Calculated properties

transition-state theory on rev-vdW-DF2//r2SCAN+rVV10 run on clean tungsten (110) surface, reaction Mo(CO)6 → Mo(CO)5* + CO* at a full inhibitor layer of (dimethylamino)dimethyl(octyl)silane (bound by SiMe2(nOct)(NMe2) → SiC11H26N* + CH3*; 1.3 per nm²), cell footprint 1.48 nm², gas pressure set to 10 Pa (remark: not checked against measurements; from a constrained structure, not a true saddle; the inhibitors move aside, over an unknown barrier; the rate leaves out the wait in a deeper state, so may be far too fast; the top may be a constrained point on the way into the layer; with estimated vibrations) finished: Arrhenius activation energy of the reaction from the adsorbed state (250 °C) = 0.69 eV, log10 of the rate constant of the reaction from the adsorbed state in s⁻¹ (250 °C) = 5.4, log10 of the reverse rate constant in s⁻¹ (250 °C) = -15.6, log10 of the reaction probability per collision (250 °C) = -6.7
transition-state theory on r2SCAN+rVV10 run on amorphous HfO₂ with 6.7 OH/nm², Hf(NO3)4 adsorbed on a full inhibitor layer of acetic acid (bound by AcOH + OH* → C2H3O2* + H2O; 6.7 per nm²), cell footprint 1.19 nm², gas pressure set to 10 Pa (remark: not checked against measurements; one patch of a glass that a learned potential made; with estimated vibrations) finished: log10 of the equilibrium fractional coverage by the intact molecule, ignoring reactions (250 °C) = -0.3
transition-state theory on rev-vdW-DF2//r2SCAN+rVV10 run on clean ruthenium (0001) surface, reaction Ru(EtCp)(dmpd) → C14H19Ru* + H* (by C-H scission; Ru(EtCp)(dmpd) = (2,4-dimethylpentadienyl)(ethylcyclopentadienyl)ruthenium) at a full inhibitor layer of ethanol (bound by EtOH → C2H5O* + ½ H2; 5.7 per nm²), cell footprint 1.57 nm², gas pressure set to 10 Pa (remark: not checked against measurements; an unconfirmed saddle; the inhibitors move aside, over an unknown barrier; with estimated vibrations) finished: Arrhenius activation energy of the reaction from the adsorbed state (250 °C) = 1.66 eV, log10 of the rate constant of the reaction from the adsorbed state in s⁻¹ (250 °C) = -2.0, log10 of the reverse rate constant in s⁻¹ (250 °C) = 9.2, log10 of the reaction probability per collision (250 °C) = -16.9
r2SCAN+rVV10 run on clean molybdenum (110) surface, reaction Ru(cymene)(chd) → Ru(cymene)* + chd* (Ru(cymene)(chd) = (1,3-cyclohexadiene)(p-cymene)ruthenium), 1.12 nm² supercell (remark: this method missed its lab check on barriers; a higher saddle may lie on the way; crowded by its periodic images) finished: transition-state energy (relative to the separated reactants) = -3.32 eV